Computed values

r2SCAN run on YRuP (No. 189) finished: λ at the reflectance dip = 530 nm, dip reflectivity R_dip = 43 %